Calculated properties

[DFT (r2SCAN)] InLaF4 (C2/c): average nearest-neighbor distance at the 6-coordinate La site = 2.341 angstrom
[DFT (r2SCAN)] LaY5N6 (C2/m): average nearest-neighbor distance at the 6-coordinate La site = 2.554 angstrom
[DFT (r2SCAN)] BiLaLi2Te4 (P2/m): average nearest-neighbor distance at the 6-coordinate La site = 3.222 angstrom
[DFT (r2SCAN)] LaNbO4 (C2/m): average nearest-neighbor distance at the 6-coordinate La site = 2.420 angstrom